Calculated properties

Compound & Symmetry & Case & Functional & Remark & Formation enthalpy [eV atom⁻¹] & experimental value \\
\hline
TiCrCoNiSb2 & R3m, no. 160 & 1 + 1 superlattice & DFT-LDA & doubtful: it includes the strain energy of another functional's geometry & -0.31 & - \\
Ta2ZrNbSi3Ge & Pm, no. 6 & 1 + 1 superlattice & DFT-LDA & doubtful: it includes the strain energy of another functional's geometry & -0.38 & - \\
Ga4PAsSb2 & Cm & - & PET-OMat-S (machine-learned potential) & - & -0.21 & - \\
cubic lanthanum titanium trioxide & Pm-3m, no. 221 & - & GGA-PBEsol & - & -3.33 & - \\
BiSbS3 & - & sheet & revPBE+D3(BJ) & doubtful: it includes the strain energy of another functional's geometry & -0.38 & - \\
HfSTe & - & 2D form & SCAN & doubtful: it includes the strain energy of another functional's geometry & -1.31 & - \\
SnGeSeS & Cm, no. 8 & 4 + 4 superlattice & PET-OMAD-S (machine-learned potential) & - & -0.34 & - \\
TaNbW4 & Cmme, no. 67 & 2 + 2 superlattice & MACE-MPA-0 (machine-learned potential) & - & -0.06 & - \\
Pt2Pd3 & Immm, no. 71 & - & GGA-PBEsol & doubtful: it includes the strain energy of another functional's geometry & 0.00 & - \\
HfZrTaNbSe8 & Pm, no. 6 & 2 + 2 superlattice & r²SCAN+D3(BJ) & - & -1.22 & - \\
A15 Ta3Sb & - & - & PET-OMAD-S (machine-learned potential) & - & -0.15 & - \\
Ti6BSi2 & P-62m, no. 189 & - & PET-OMAD-S (machine-learned potential) & - & -0.69 & - \\
gallium(II) telluride & - & 2D form & r²SCAN & doubtful: it includes the strain energy of another functional's geometry & -0.44 & - \\
CsRbCa2Y2Te6 & Amm2, no. 38 & 1 + 1 superlattice & GGA-PBE & - & -1.34 & - \\
AlGaCO & R3m, no. 160 & 2 + 2 superlattice & MACE-MPA-0 (machine-learned potential) & - & -0.86 & - \\
NiPtFe2 & P4/mmm, no. 123 & 4 + 4 superlattice & SevenNet-0 (machine-learned potential) & - & -0.11 & - \\
indium monosulfide & - & 2D form & SevenNet-l3i5+D3(BJ) (machine-learned potential) & - & -0.56 & - \\
Pb4MnFeSe4Te2 & P3m1 & 2 + 2 superlattice & GGA-PBEsol & - & -0.26 & - \\
HfZrCN & P3m1, no. 156 & 1 + 1 superlattice & GGA-PBE & - & -1.22 & - \\
InGaSeS & Pm, no. 6 & 1 + 1 superlattice & GGA-PBE & doubtful: it includes the strain energy of another functional's geometry & -0.47 & - \\
FeCoPdNi & Pmmm, no. 47 & - & PET-OMat-S (machine-learned potential) & - & -0.03 & - \\
tungsten mononitride & P6_3/mmc, no. 194 & - & BLYP & doubtful: it includes the strain energy of another functional's geometry & -0.26 & WN (phase not stated): formation enthalpy -24 kJ/mol \\
In6N2P2SbAs & P3m1, no. 156 & 2 + 2 superlattice & GGA-PBE & - & 0.10 & - \\
Ta2NbN3 & P-62m & - & PET-OMat-S (machine-learned potential) & - & -1.18 & - \\